Computed values

- CdZnF4 [Cmmm], -1% uniaxial strain along [100]: PBEsol static permittivity 8
- orthorhombic GaAlB₂N₄ [#38], -1% uniaxial strain along [100]: PBEsol static permittivity 10